First-principles data

Q: What does LAK on r2SCAN geometries give for InGaZnO4 (R3m) with Sb on 6.25% of the Ga sites (7.7×10²⁰ cm⁻³) (crystal with Ga and Zn in separate layers, periodic array of neutral dopants, at the undoped r2SCAN lattice, site symmetry 3m, no spin-orbit coupling) (remark: not checked against measurements; another form is close in energy, and other methods may prefer it)?
A: The ⟨E⟩ of the Sb p level in the conduction band w.r.t. the valence band top is 4.94 eV, the bottom of the Sb p level in the conduction band (above the valence band edge) is 4.84 eV, the upper edge of the Sb p states within the conduction band, referred to the VBM is 5.07 eV, the electron occupancy of the resonant Sb p level in the conduction band is 0.0 % and the share on Sb of the Sb p level in the conduction band is 31 %.